Calculated properties

r2SCAN+rVV10 predicts that a surface Zn atom (bonded to 3 O, and to O of the adsorbate; 1.2 Å below the adsorbate-free surface's top heavy atom) beside the adsorbed product of the step O-Sn(OMe)3* + H2O → O-Sn(OH)(OMe)2* + MeOH (earlier: Sn(OMe)4 monomer binds at O-H and loses OMe as MeOH) on hydroxylated wurtzite ZnO(0001) with a bridging OH density of 5.6 × 10¹⁴ cm⁻² (coverage 0.92 per nm²) (remark: the slab has an unscreened polarization field; the product may have lower forms) has a shortest Zn–O bond length of 1.97 Å, a longest Zn–O bond of 2.02 Å and a Zn–O bond length to the adsorbate of 2.01 Å.